Computed values

compound  system  method  remark  result
Nb_6 cluster on the clean wurtzite ZnO(10-10) surface  non-reacted adsorption configuration  r²SCAN+rVV10  this method missed its lab check; a larger cell may hold a lower, longer shape; rests on an intact structure that is metastable against reacting with the surface; the flat form isn't level  energy of the heaped or upright form less the flat-lying form 0.02 eV
baddeleyite-type hafnium dioxide  Ba_{Hf}–W_{Hf} complex, charge -2, spin 1, about C1 symmetry, nucleus: O with 1 W at 1.97 Å, 1 Hf at 2.01 Å and 1 Ba at 2.56 Å, 1.97 Å from the atom with the most spin  DD-PBE0 on HSE06 geometries  -  isotropic ¹⁷O hyperfine coupling a 0.93 MHz; axial ¹⁷O hyperfine coupling b (A∥ = a + 2b) -2.81 MHz; quadrupole coupling eQVzz/h of ¹⁷O -3.12 MHz; net spin on the atom (in its Voronoi cell) 0.069 electrons